DFT results

1. amorphous SiO2 with 4.1 OH per nm², reaction O-[C3H9Si]* + Si(OH)(OtBu)3 → O-Si(OtBu)3* + [C3H9Si]OH (Si(OH)(OtBu)3 = tris(tert-butoxy)(hydroxy)silane) at a full inhibitor layer of (dimethylamino)trimethylsilane (bound by SiMe3(NMe2) + H* → SiC3H9* + C2H7N; 2.8 per nm²), less one molecule per cell,, 1.45 nm² cell, gas at 10 Pa: transition-state theory on r2SCAN+rVV10 (remark: not checked against measurements; a higher saddle may lie on the way; one patch of a glass that a learned potential made; the slab has a lower form; with estimated vibrations) log10 of the prefactor of the reaction from the adsorbed state in s⁻¹ (250 °C) 12.0, log10 of the rate constant of the reaction from the adsorbed state in s⁻¹ (250 °C) -19.8